isolated neutral Pd–Pt diatomic system, lowest-energy electronic state found | scalar-relativistic r2SCAN | energy of the second-lowest electron configuration found relative to the lowest at r = 1 Å: 0.43 eV | energy of the second-lowest electron configuration found relative to the lowest at r = 1.1 Å: 0.46 eV | energy of the second-lowest electron configuration found relative to the lowest at r = 1.2 Å: 0.85 eV | energy of the second-lowest electron configuration found relative to the lowest at r = 1.3 Å: 0.10 eV | energy of the second-lowest electron configuration found relative to the lowest at r = 1.4 Å: 0.01 eV | energy of the second-lowest electron configuration found relative to the lowest at r = 1.5 Å: 0.22 eV
tetragonal (P42/nmc) HfO2 with Y on 6.25% of the cation sites and Ta on 6.25% of the cation sites, clamped to the polar phase's (001) plane at -2% biaxial strain, in its own lowest orientation, one quasi-random Hf28Y2Ta2O64 cell | r²SCAN (remark: the same calculation in r2SCAN+rVV10 missed its lab check; the tetragonal cell is distorted, and is tetragonal only on average) | average clamped static dielectric constant: 31.4 | out-of-plane static permittivity at constant strain, with the four-fold axis perpendicular to the film: 19.1 | smallest principal static relative permittivity, strain-clamped: 18.9 | middle eigenvalue of the static dielectric tensor at fixed strain: 31.3 | highest principal static k value at fixed strain: 44.1
adsorbed MoO2Cl2 on silicon-terminated MoSi2(10-11) (hexagonal polymorph) | r2SCAN+rVV10//rev-vdW-DF2 (remark: the same calculation in rev-vdW-DF2 missed its lab check on binding energies) | ΔG_ads (harmonic approximation, 200 °C, 10 Pa): -2.36 eV | ΔG_ads (harmonic approximation, 300 °C, 10 Pa): -2.08 eV | ΔG_ads (harmonic approximation, 400 °C, 10 Pa): -1.79 eV
the reaction Ti(N(CH3)2)4(g) + 2 SiCl4(g) + 2 H2(g) → TiSi2(s) + 4 CH3NCH2(g) + 8 HCl(g) | optB88-vdW//rev-vdW-DF2 (remark: this method missed its lab check, putting depositions too far uphill) | electronic energy change of the reaction, ΔE: 11.56 eV | reaction Gibbs energy at 200 °C with all gaseous species at partial pressures of 1 bar: 5.92 eV | reaction Gibbs energy at 300 °C with all gaseous species at partial pressures of 1 bar: 4.89 eV | reaction Gibbs energy at 400 °C with all gaseous species at partial pressures of 1 bar: 3.85 eV